First-principles data

* a-InGaZnO4 at a low density of 5.53 g/cm³, O atom (bonded to 1 Ga and 2 Zn; 1.70 Å from the defect) at an O vacancy holding two H (charge +2; as one H on metal and a hydroxyl; the missing O was bonded to 1 Ga and 2 Zn; nearest metals Ga at 2.1 Å, Zn at 2.2 Å, Zn at 2.5 Å, Zn at 3.3 Å and Ga at 3.9 Å): DFT-r2SCAN (remark: not checked against measurements; a learned potential made the glass; without the cell's charged background, about 0.2 eV higher per unit of positive charge; with the core hole its sign may differ) initial-state O 1s binding energy relative to the average for oxygen in the defect-free film -0.01 eV, initial-state O 1s core-level binding energy shift relative to the same atom in the defect-free structure 0.59 eV